Computed values

| Crystal | Case | Functional | Remark | sum of the two in-plane components of the infrared intensity per cell [km/mol] |
|---|---|---|---|---|
| hydroxylated (101) face of α-cristobalite SiO2 with 4.9 OH nm⁻² present as single silanols | band of the bend of OH bonded to Si (mixed with the Si-O stretch of OH bonded to Si; motion of the slab's own bonds; 5 modes per cell) at the reacting site after the step O-SiMe3* + Si2Cl6 → O-Si(SiCl3)Cl2* + SiMe3Cl (earlier: SiMe3(NMe2) binds at O-H and loses NMe2 as HNMe2; SiCl3 = trichlorosilyl), 1.6 nm² cell | GGA-PBEsol | not checked against measurements; the product may have lower forms; rough, from few k-points | 660 |